- ZnAu2Al in P4/mmm, on the lattice of MgAu2Al: AM05 electronic DOS in a window of about ±0.2 eV centered on the Fermi energy 0.238 states/eV per atom, Fermi velocity averaged over the Fermi surface 12.68 10⁵ m/s
- HfZrMn4 in F-43m, -0.5% uniaxial strain along [110]: PET-OMat-S (machine-learned potential) min. optical phonon freq. at Γ (imag. as negative) 132.7 cm⁻¹
- NbNiCuAl intermetallic in P-6m2: r2SCAN+SOC electronic DOS in a window of about ±0.2 eV centered on the Fermi energy 0.443 states/eV per atom
- CaCd5 intermetallic in P6/mmm: PBEsol ΔH_f -0.19 eV/atom
- K2Na2Cu4Te3Se in Cm: HSE06 V/N 25.6 Å³/atom
- PbSb2O6 in C2/m: HSE06 ΔH_f -1.27 eV/atom
- TiPt2In in P4/mmm: HSE06 electronic DOS in a window of about ±0.2 eV centered on the Fermi energy 0.549 states/eV per atom, Fermi velocity averaged over the Fermi surface 4.062 10⁵ m/s
- indium aluminum antimonide (In2Al3Sb5) in R3m: PBEsol V/N 31.2 Å³/atom